Computed values

According to DFT (r2SCAN), orthorhombic La2MgZnSe5 (Cmc2_1) has a bulk over shear modulus of 1.94, a longitudinal sound speed of 4.37 km/s, a transverse sound speed of 2.42 km/s, a mean sound speed of 2.69 km/s, a Debye temperature of 276 K and a minimum lattice thermal conductivity of 0.61 W/(m K).